First-principles data

[DFT (PBEsol)] La3Pd6Zn2Al, slab model of the (10-10) surface, ca. 10 Å thick, in the ordered crystal's own setting: unit-cell parameter a = 5.657 Å, cell parameter along the b axis = 8.633 Å, average nearest-neighbor distance ⟨d_NN⟩ = 2.650 Å, thickness d from the bottommost to the topmost atom = 8.249 Å
[r2SCAN+D3(BJ)] MoVS3Se (Pmm2), P substituting for S (site 2 of 3), 1 in 12: unit-cell parameter a = 3.236 Å, cell parameter along the b axis = 12.11 Å, length of lattice vector c = 5.617 Å, average distance from the dopant site to its 3 nearest neighbors = 2.284 Å, volumetric strain based on volume per atom = 1.594 %
[r2SCAN meta-GGA] tetragonal NbRhPtCu (No. 119), iron atom occupying a platinum lattice site (Fe_Pt), substituted fraction x = 1/8: unit-cell parameter a = 3.924 Å, length of lattice vector c = 7.480 Å, average distance from the dopant site to its 12 nearest neighbors = 2.701 Å, volumetric strain based on volume per atom = -0.543 %
[r2SCAN meta-GGA] Sr2Ca6Ir (Fm-3m), La substituting for Ca, 1 in 24: unit-cell parameter a = 11.44 Å, average nearest-neighbor distance at the doped site = 2.563 Å, volumetric strain based on volume per atom = 0.033 %
[r2SCAN meta-GGA] Ca6As3O2 (Fmmm), Ge substituting for As (8-fold site), 1 in 9: unit-cell parameter a = 6.491 Å, cell parameter along the b axis = 6.495 Å, length of lattice vector c = 23.50 Å, average distance from the dopant site to its 8 nearest neighbors = 3.101 Å, volumetric strain based on volume per atom = 0.593 %
[HSE06 hybrid DFT] rhombohedral YCuSTe (No. 166), silver atom occupying a copper lattice site (Ag_Cu), dopant: Ag, 25%: unit-cell parameter a = 4.436 Å, length of lattice vector c = 34.13 Å, average distance from the dopant site to its 4 nearest neighbors = 2.792 Å, volumetric strain based on volume per atom = 2.307 %
[r2SCAN meta-GGA] monoclinic Cd4Zn2STe5 (No. 8): unit-cell parameter a = 19.43 Å, cell parameter along the b axis = 4.441 Å, length of lattice vector c = 8.901 Å
[r2SCAN meta-GGA] orthorhombic Mo4RuPt2Ni (No. 38): unit-cell parameter a = 4.460 Å, cell parameter along the b axis = 5.465 Å, length of lattice vector c = 9.565 Å, density ρ = 13.30 g/cm^3, average nearest-neighbor distance ⟨d_NN⟩ = 2.717 Å, mean nearest-neighbour (NN) distance of ruthenium for a coordination number of 12 = 2.743 Å
[r2SCAN meta-GGA] alpha-PbO2-type GeO2 (No. 60), beryllium atom occupying a germanium lattice site (Be_Ge), substituted fraction x = 1/16: unit-cell parameter a = 4.278 Å, cell parameter along the b axis = 5.353 Å, length of lattice vector c = 4.763 Å, average distance from the dopant site to its 6 nearest neighbors = 1.909 Å, volumetric strain based on volume per atom = -0.405 %
[r2SCAN meta-GGA] tetragonal Ti4VGa3 (No. 139), cadmium atom occupying a gallium lattice site (Cd_Ga) (8-fold site), substituted fraction x = 1/12: unit-cell parameter a = 4.419 Å, length of lattice vector c = 12.71 Å, average distance from the dopant site to its 8 nearest neighbors = 2.764 Å, volumetric strain based on volume per atom = 1.199 %
[r2SCAN meta-GGA] tetragonal YZn2Al2 (No. 139), indium atom occupying an aluminum lattice site (In_Al), dopant: In, 10%: unit-cell parameter a = 4.093 Å, length of lattice vector c = 11.00 Å, average distance from the dopant site to its 8 nearest neighbors = 2.794 Å, volumetric strain based on volume per atom = 1.611 %
[r2SCAN meta-GGA] MgCd5SeTe5 (Pm), Br substituting for Se, 1 in 4: unit-cell parameter a = 7.938 Å, cell parameter along the b axis = 4.619 Å, length of lattice vector c = 11.24 Å, average distance from the dopant site to its 4 nearest neighbors = 2.967 Å, volumetric strain based on volume per atom = 1.494 %
[r2SCAN meta-GGA] rhombohedral CsHfTe2 (No. 160): unit-cell parameter a = 4.183 Å, length of lattice vector c = 27.18 Å, density ρ = 6.852 g/cm^3, average nearest-neighbor distance ⟨d_NN⟩ = 3.126 Å, mean nearest-neighbour (NN) distance of cesium for a coordination number of 6 = 3.747 Å
[r2SCAN meta-GGA] tetragonal Ba3Nb2S7 (No. 139), antimony atom occupying a niobium lattice site (Sb_Nb), substituted fraction x = 1/4: unit-cell parameter a = 4.874 Å, length of lattice vector c = 26.26 Å, average distance from the dopant site to its 6 nearest neighbors = 2.662 Å, volumetric strain based on volume per atom = 4.205 %
[r2SCAN meta-GGA] monoclinic Sc4InSe6 (No. 11), lead atom occupying an indium lattice site (Pb_In), substituted fraction x = 1/4: unit-cell parameter a = 3.900 Å, cell parameter along the b axis = 20.39 Å, length of lattice vector c = 6.749 Å, average distance from the dopant site to its 6 nearest neighbors = 3.100 Å, volumetric strain based on volume per atom = -0.530 %
[r2SCAN meta-GGA] orthorhombic Cu2MnSiS4 (No. 31), antimony atom occupying a sulfur lattice site (Sb_S) (site 2 of 3), substituted fraction x = 1/16: unit-cell parameter a = 7.556 Å, cell parameter along the b axis = 6.370 Å, length of lattice vector c = 6.244 Å, average distance from the dopant site to its 4 nearest neighbors = 2.527 Å, volumetric strain based on volume per atom = 2.090 %